| crystal | system | method | remark | result |
|---|---|---|---|---|
| methylated amorphous SiO2 as a model for SiOCH, with 2.8 Si–CH3 nm⁻² and 1.4 OH nm⁻² | reaction O-H* + MoOF4 → O-MoOF3* + HF, in-plane cell area 1.45 nm², pressure of the gas 10 Pa | transition-state theory on rev-vdW-DF2//r2SCAN+rVV10 | not checked against measurements; one patch of a glass that a learned potential made; the slab may have a lower form | Ea for desorption of the gaseous product (Arrhenius, 250 °C) 0.38 eV; lg(k_des/s⁻¹) for gaseous product desorption, T = 250 °C 12.5 |
| amorphous Si3N4 with surface densities of 4.3 NH2 and 4.3 NH per nm² | reaction N-H* + MoCl5 → N-MoCl4* + HCl at a full inhibitor layer of 2,2,6,6-tetramethyl-3,5-heptanedione (enol) (bound by Hthd + NH2* → C11H19O2* + NH3; 1.7 per nm²), less one molecule per cell,, in-plane cell area 1.16 nm², pressure of the gas 10 Pa | transition-state theory on HSE06-D3(BJ)//r2SCAN+rVV10 | not checked against measurements; its edge-sharing tetrahedra may be unusually reactive; one patch of a glass that a learned potential made; the reference layer relaxed to a lower form; the slab has a lower form; with estimated vibrations | Ea for desorption of the gaseous product (Arrhenius, 400 °C) 0.94 eV; lg(k_des/s⁻¹) for gaseous product desorption, T = 400 °C 9.0 |
| amorphous HfO2 with 6.7 OH/nm² | reaction OH* + aniline → NHPh* + H2O, in-plane cell area 1.19 nm², pressure of the gas 10 Pa | transition-state theory on rev-vdW-DF2//r2SCAN+rVV10 | not checked against measurements; one patch of a glass that a learned potential made | Ea for desorption of the gaseous product (Arrhenius, 250 °C) 0.51 eV; lg(k_des/s⁻¹) for gaseous product desorption, T = 250 °C 11.4 |
| amorphous Al2O3 with a surface F density of 7.2 nm⁻² | reaction F* + HfCl4 → Cl* + HfFCl3, in-plane cell area 1.11 nm², pressure of the gas 10 Pa | transition-state theory on r2SCAN+rVV10 | not checked against measurements; one patch of a glass that a learned potential made; other bonds change too; the slab has a lower form; with estimated vibrations | Ea for desorption of the gaseous product (Arrhenius, 250 °C) 1.52 eV; log10 of the prefactor of desorption of the gaseous product in s⁻¹ at 250 °C 18.4; lg(k_des/s⁻¹) for gaseous product desorption, T = 250 °C 3.7 |